We ran r2SCAN+rVV10 on the reaction Al* + 3 F* + 3 Hacnac(g) → Al vacancy + Al(acnac)3(g) + 3 HF(g) (acnac = 4-iminopent-2-en-2-olate) at a top Al atom (originally bonded to 3 O and 3 F) on fluorinated (0001)-oriented alpha-phase Al2O3, fluorine areal density 15.3×10¹⁴ cm⁻² (1.37 nm² supercell) (remark: this method missed its lab check on which materials etch) and found that its ΔE_overall per atom removed is 4.43 eV.